Computed values

| formula | system | method | remark | result |
|---|---|---|---|---|
| an isolated pair of neutral Cu and Mo atoms | lowest electronic state found, relative to the separate atoms | scalar-relativistic CCSD(T) | not checked against measurements | two-body interaction energy at 0.3 Å separation 7827.7 eV; two-body interaction energy at 0.35 Å separation 5262.2 eV; two-body interaction energy at 0.4 Å separation 3652.1 eV; two-body interaction energy at 0.45 Å separation 2600.9 eV; two-body interaction energy at 0.5 Å separation 1909.2 eV; two-body interaction energy at 0.6 Å separation 1033.5 eV |
| Al–Al pair (neutral atoms, isolated) | lowest potential curve found, separated-atom asymptote set to zero | scalar-relativistic LDA | not checked against measurements | two-body interaction energy at 0.35 Å separation 1110.9 eV; two-body interaction energy at 0.4 Å separation 810.7 eV; two-body interaction energy at 0.45 Å separation 618.5 eV; two-body interaction energy at 0.5 Å separation 489.1 eV; two-body interaction energy at 0.6 Å separation 287.8 eV; two-body interaction energy at 0.7 Å separation 168.9 eV |
| isolated Ne⁰–Xe⁰ atom pair | lowest potential curve found, separated-atom asymptote set to zero | scalar-relativistic r²SCAN | this method missed its lab check on noble gases' repulsion below 80 eV | two-body interaction energy at 3 Å separation 0.072 eV; two-body interaction energy at 3.25 Å separation 0.017 eV |
| isolated Zn⁰–Tc⁰ atom pair | lowest potential curve found, separated-atom asymptote set to zero | scalar-relativistic MP2 | not checked against measurements | two-body interaction energy at 1.3 Å separation 35.41 eV; two-body interaction energy at 1.4 Å separation 23.37 eV; two-body interaction energy at 1.5 Å separation 15.23 eV; two-body interaction energy at 1.6 Å separation 9.691 eV; two-body interaction energy at 1.8 Å separation 3.781 eV; two-body interaction energy at 2 Å separation 1.532 eV |